DFT results

| compound | space group | case | theory | remark | reduction of the lattice thermal conductivity at 300 K [%] | added thermal resistivity at 300 K [m K/kW] |
|---|---|---|---|---|---|---|
| 3C-silicon carbide | - | manganese at the carbon position, 1 × 10²⁰ defects per cm³ in the +2 charge state, 3 unpaired spins each, manganese displaced to an interstitial-like position next to its vacated site, excluding scattering by free carriers | PBEsol (partly with r2SCAN force constants) + T-matrix and Boltzmann transport | the same calculation in r2SCAN missed its lab check on dopants that give free carriers; the defect's scattering is probably a little low; leaves out scattering by the defect's spin or reorientation; may not be converged in the phonon mesh; from a small supercell, whose images affect the defect strongly | 68 | 4.4 |
| indium gallium zinc oxide (ZnInGaO4) | R3m, #160 | iron interstitial, ordered structure, charge state +3, 5 unpaired electrons, phonon-carrier scattering neglected, defect concentration 1×10²⁰ cm⁻³, directionally averaged | PBEsol (partly with r2SCAN force constants) + T-matrix and Boltzmann transport | the same calculation in r2SCAN missed its lab check on dopants that give free carriers; the defect's scattering is probably a little low; leaves out scattering by the defect's spin or reorientation; the real, disordered material conducts heat much less well; probably a little high, from the phonon mesh | 36 | 24 |
| corundum (alumina) | - | copper interstitial, direction-averaged, q = +1, n_def = 1e20 cm⁻³, carrier-phonon scattering not included | PBEsol (partly with r2SCAN force constants) + T-matrix and Boltzmann transport | the same calculation in r2SCAN missed its lab check on dopants that give free carriers; the defect's scattering is probably a little low; rough, as an atom is too loosely held to be harmonic | 21 | 7.2 |